Within r2SCAN, fcc Cu Σ3(111)[1-10] symmetrical tilt grain boundary with Fe solute (Γ = 1/0.66 atoms/nm²) (remark: this method missed its lab check) is found to have an E_seg,min (from a bulk Cu substitutional site, negative if bound) of 0.00 eV.